{"compound": "OH-terminated amorphous SiO2 (4.1 OH nm⁻²)", "system": "reaction O-H* + MoCl5 → O-MoCl4* + HCl at a full inhibitor layer of benzotriazole (bound by benzotriazole + OH* → C6H4N3* + H2O; 2.1 per nm²), 1.45 nm² periodic slab, gas held at 10 Pa", "method": "transition-state theory on rev-vdW-DF2//r2SCAN+rVV10", "remark": "not checked against measurements; one patch of a glass that a learned potential made; the slab has a lower form; with estimated vibrations", "log10 of the net turnover frequency in s⁻¹ at 250 °C, neglecting competing reactions": -1.5, "log10 of the net turnover frequency in s⁻¹ at 400 °C, neglecting competing reactions": -1.4, "log10 of the net turnover frequency in s⁻¹ at 550 °C, neglecting competing reactions": -1.2}
{"compound": "amorphous indium gallium oxide with an atomic In:Ga ratio of 2:1", "system": "O atom (bonded to 2 In and 2 Ga; 3.14 Å from the defect) at an O vacancy (charge 0; the missing O was bonded to 2 In and 1 Ga; nearest metals In at 1.5 Å, In at 1.8 Å, Ga at 1.9 Å, Ga at 3.5 Å and In at 3.6 Å)", "method": "LAK on r2SCAN geometries", "remark": "such values missed their lab check; a learned potential made the glass; the sign means little, as η is near 1", "¹⁷O NMR quadrupolar coupling parameter C_Q [MHz]": 2.85}
{"compound": "F-precovered Rh(111) (13.9 F per nm²) with adsorbed HF", "system": "1.01 nm² of surface per periodic cell", "method": "r2SCAN+rVV10//rev-vdW-DF2", "remark": "the same calculation in rev-vdW-DF2 missed its lab check on clean surfaces; an adsorbed state may be short-lived; the slab's lower magnetic state isn't used", "adsorbate binding energy (negative = attractive) [eV]": -0.26, "change in adsorption energy relative to the clean surface (positive = weaker binding) [eV]": -0.02}
{"compound": "Co", "space_group": "Fm-3m", "system": "suspended (111)-oriented film, 1 nm in thickness,, 5 monolayers", "method": "RPBE on rescaled PBEsol geometries", "remark": "this method missed its lab check on elements' work functions", "work function Φ [eV]": 4.81}
{"compound": "CsCl-type IrAl(110) with 7.9 O atoms per nm², deposited at random and annealed", "system": "mean of 2 samples, 101 Å² surface cell", "method": "DFT-r2SCAN", "mean Al-O bond length at the interface with the substrate, added-atom bonds only [Å]": 1.79, "mean Ir-O bond length at the interface with the substrate, added-atom bonds only [Å]": 2.19}
{"compound": "Cl at an interstitial site in a-In2O3", "system": "where the charge -1 state is a chloride ion with Cl bound to one In at 2.56 Å and another at 2.97 Å, Fermi energy at the conduction band edge, relative to half a Cl2 molecule", "method": "DFT-HSE06", "remark": "a learned potential made the glass; not checked against measurements; one site in one model", "formation energy at charge -1 [eV]": -0.30}
{"compound": "CH3CH2CH2CH3(ads) on HfSi(210) (Si-term., b < c < a)", "method": "optB88-vdW//rev-vdW-DF2", "remark": "the same calculation in rev-vdW-DF2 missed its lab check on binding energies", "harmonic Gibbs free energy of adsorption at 10 Pa and 200 °C [eV]": 0.55, "harmonic Gibbs free energy of adsorption at 10 Pa and 300 °C [eV]": 0.78, "harmonic Gibbs free energy of adsorption at 10 Pa and 400 °C [eV]": 1.01}
{"compound": "vacancy-compensated Co-doped Pca2₁ ZrO2, Co on 3.12% of cation sites and vacancies on 1.56% of O sites", "system": "stress-free, single Zr31CoO63 special quasirandom structure, collective polarization reversal through the Pbcm intermediate with oxygen crossing the cation planes", "method": "r2SCAN+rVV10", "remark": "not checked against measurements", "energy barrier for polarization reversal [meV per formula unit]": 123.6, "energy of the switched state relative to the initial state, with the dopant sites unchanged [meV per formula unit]": 0.0, "Psp (half the switching charge along c) [μC/cm2]": 65.6}